DFT results

monoclinic (P21/c) HfO2 with Y on 6.25% of the cation sites and Nb on 6.25% of the cation sites, clamped to the polar phase's (001) plane at 0% biaxial strain, in its own lowest orientation, one quasi-random Hf28Y2Nb2O64 cell by HSE06 on r2SCAN+rVV10 geometries (remark: not checked against measurements) -> ΔE_HOMO relative to the polar Pca2_1 film, aligned at the anions -0.05 eV, CBM position referenced to the CBM of the polar Pca21 film, using anion alignment -0.06 eV